DFT results

r2SCAN predicts that CdZn7Se2Te6 (Pmm2) (+0.8% biaxial strain in the (010) plane) (remark: without LO-TO splitting) has a highest optical phonon frequency at Γ of 204 cm⁻¹.
HSE06 gives monoclinic SbNO (Cc, no. 9) a min. optical phonon freq. at Γ (imag. as negative) of 123.8 cm⁻¹.
PBEsol gives tetragonal AgCd<sub>2</sub>AlSe<sub>4</sub> (I-42m, no. 121) an E<sub>f</sub> of -0.57 eV per atom.
r2SCAN gives tetragonal ordered Ge<sub>0.2</sub>Si<sub>0.8</sub>C (I-4, no. 82) an average volume per atom of 10.6 Å³ per atom.
r2SCAN predicts that L12 ZrRh<sub>3</sub> has a min. optical phonon freq. at Γ (imag. as negative) of 153.7 cm⁻¹.
PBEsol+U+SOC predicts that BaSrMnWO6 (F-43m) has a highest spin magnetic moment among all atomic sites of 4.572 Bohr magnetons and a largest absolute orbital contribution to an atom's magnetic moment of 0.008 Bohr magnetons.
r2SCAN predicts that tetragonal SrZn<sub>2</sub>AlSi (I4mm, no. 107) has a product of resistivity and electron mean free path along the c direction of 37.52 10⁻¹⁶ Ω m².
PET-MAD-S 1.6 (machine-learned potential) predicts that GaAl4N5 (Imm2) has an E<sub>f</sub> of -1.44 eV per atom.
r2SCAN predicts that cubic AuSbSn (F-43m, no. 216) (remark: doubtful) has a DOS near E<sub>F</sub> (about ±0.2 eV) of 0.329 states/eV per atom.
evGW0@PBEsol gives SrLa2Se2F4 (I4/mmm) (on the lattice of SrLa2S2F4) a theoretical band gap of 2.98 eV.
HSE06 gives NiAs-type CrTe (P63/mmc) a min. optical phonon freq. at Γ (imag. as negative) of 50.21 cm⁻¹.
r2SCAN+D3(BJ) predicts that monoclinic Sb<sub>2</sub>As<sub>2</sub>TeSe<sub>5</sub> (Cm, no. 8) has a density ρ of 5.634 g/cm^3, a mean distance to the closest neighbouring atom of 2.607 angstrom, a cell length a of 13.99 angstrom, a cell length b of 3.917 angstrom, a unit-cell parameter c of 9.927 angstrom and an angle between the a and c axes of the conventional cell of 96.98 degrees.